GaB2P3 (P3m1), -1.6% biaxial strain in the (0001) plane; WC; energy relative to the unstrained cell 4.887 meV/atom